{"formula": "Sr2MnO2Cl2", "sg": "I4/mmm", "case": "+1.6% uniaxial strain along [001]", "xc": "PET-OMat-S (machine-learned potential)", "wavenumber of the lowest-lying optical phonon at the Brillouin zone centre (negative if imaginary) [cm⁻¹]": 79.81}
{"formula": "tetragonal WRh2Al3", "sg": "No. 123", "xc": "PET-MAD-S 1.6 (machine-learned potential)", "wavenumber of the lowest-lying optical phonon at the Brillouin zone centre (negative if imaginary) [cm⁻¹]": 107.8}
{"formula": "trigonal CdTiSeO6", "sg": "No. 149", "case": "on the lattice of CdTiTeO6", "xc": "DFT (r2SCAN)", "wavenumber of the lowest-lying optical phonon at the Brillouin zone centre (negative if imaginary) [cm⁻¹]": 79.26}
{"formula": "MgZn4Se3Te2", "sg": "R3m", "xc": "DFT (r2SCAN)", "wavenumber of the lowest-lying optical phonon at the Brillouin zone centre (negative if imaginary) [cm⁻¹]": 28.66}
{"formula": "Nb4CP2N", "sg": "P-3m1", "xc": "PET-OMat-S (machine-learned potential)", "wavenumber of the lowest-lying optical phonon at the Brillouin zone centre (negative if imaginary) [cm⁻¹]": 104.8}
{"formula": "NbZnIn2", "sg": "P4/mmm", "xc": "hybrid DFT (HSE06)", "wavenumber of the lowest-lying optical phonon at the Brillouin zone centre (negative if imaginary) [cm⁻¹]": 110.2}
{"formula": "rhombohedral BaCu2In", "sg": "No. 166", "xc": "hybrid DFT (HSE06)", "wavenumber of the lowest-lying optical phonon at the Brillouin zone centre (negative if imaginary) [cm⁻¹]": 52.77}
{"formula": "monoclinic Cu2CdSiSTe2Se", "sg": "No. 8", "case": "+1.2% shear strain between [100] and [010]", "xc": "DFT (r2SCAN)", "wavenumber of the lowest-lying optical phonon at the Brillouin zone centre (negative if imaginary) [cm⁻¹]": 44.51}
{"formula": "rhombohedral RhPdO2", "sg": "No. 166", "case": "-1% uniaxial strain along [11-20]", "xc": "hybrid DFT (HSE06)", "wavenumber of the lowest-lying optical phonon at the Brillouin zone centre (negative if imaginary) [cm⁻¹]": 153.7}
{"formula": "WPd2Ag", "sg": "P4/mmm", "case": "+1.5% biaxial strain in the (001) plane, other dimensions held", "xc": "DFT-PBEsol", "wavenumber of the lowest-lying optical phonon at the Brillouin zone centre (negative if imaginary) [cm⁻¹]": 88.58}
{"formula": "PbSi3CGe3", "sg": "R3m", "xc": "DFT (r2SCAN)", "wavenumber of the lowest-lying optical phonon at the Brillouin zone centre (negative if imaginary) [cm⁻¹]": 51.91}
{"formula": "tetragonal germanium disulfide", "sg": "No. 122", "case": "-1.2% uniaxial strain along [110]", "xc": "MACE-MPA-0 (machine-learned potential)", "wavenumber of the lowest-lying optical phonon at the Brillouin zone centre (negative if imaginary) [cm⁻¹]": 83.08}
{"formula": "Rb3GaP2O8", "sg": "C2/m", "xc": "MACE-MPA-0 (machine-learned potential)", "wavenumber of the lowest-lying optical phonon at the Brillouin zone centre (negative if imaginary) [cm⁻¹]": 58.84}
{"formula": "HfPb2", "sg": "P4/nmm", "xc": "SevenNet-l3i5 (machine-learned potential)", "wavenumber of the lowest-lying optical phonon at the Brillouin zone centre (negative if imaginary) [cm⁻¹]": 23.58}
{"formula": "tetragonal V2Pt3Zn", "sg": "No. 123", "case": "-1.5% uniaxial strain along [001]", "xc": "SevenNet-l3i5 (machine-learned potential)", "wavenumber of the lowest-lying optical phonon at the Brillouin zone centre (negative if imaginary) [cm⁻¹]": 62.77}
{"formula": "monoclinic Ge2TiCl8", "sg": "No. 12", "xc": "rVV10", "wavenumber of the lowest-lying optical phonon at the Brillouin zone centre (negative if imaginary) [cm⁻¹]": -67.64}